Simulation summary

When the chromium germanide Cr₇Ge [#200] is calculated with DFT-r2SCAN, the reflectance at 589 nm is 66.63 %, the refractive index at 589 nm is 4.244, the refractive index at 193 nm is 1.202 and the extinction coefficient at 193 nm is 2.551. We ran DFT-r2SCAN on Ca3IrO6 [Fm-3m] (remark: doubtful: a missing or small moment may come from starting with too little spin, or none) and found that its reflectance at 589 nm is 26.32 %, its refractive index at 589 nm is 2.251 and its extinction coefficient at 589 nm is 1.285. We ran HSE06+BSE on MgAl2O4 spinel [Fd-3m] (+1.5% uniaxial strain along [111], other dimensions held) and found that its reflectance at 589 nm is 7.890 % and its refractive index at 589 nm is 1.781. In experiments on unstrained MgAl2O4 (spinel, Fd-3m), the refractive index is 1.719 (ceramic, at 546 nm). When Hf₂Ir₂Co₂InSn [#115] is calculated with DFT-r2SCAN, the reflectance at 589 nm is 43.48 %, the refractive index at 589 nm is 4.530, the extinction coefficient at 589 nm is 1.214, the refractive index at 193 nm is 1.764 and the extinction coefficient at 193 nm is 2.459. We ran DFT-PBEsol on intermetallic Ir₇Hg [#225] and found that its reflectance at 589 nm is 76.21 %, its refractive index at 589 nm is 2.338, its extinction coefficient at 589 nm is 5.307, its refractive index at 193 nm is 1.181 and its extinction coefficient at 193 nm is 1.805. When YFeGa [P4/nmm] (+1% biaxial strain in the (110) plane) is calculated with DFT-PBEsol, the reflectance at 589 nm is 48.98 %, the refractive index at 589 nm is 2.593, the extinction coefficient at 589 nm is 2.724, the refractive index at 193 nm is 1.613 and the extinction coefficient at 193 nm is 1.861. We ran DFT-r2SCAN on Zn5Se4Te [I4/mmm] and found that its reflectance at 589 nm is 31.48 %, its refractive index at 589 nm is 3.526, its extinction coefficient at 589 nm is 0.317, its refractive index at 193 nm is 1.300 and its extinction coefficient at 193 nm is 2.151. We ran HSE06+BSE on gallium antimonate [#13] and found that its reflectance at 589 nm is 12.76 % and its refractive index at 589 nm is 2.112.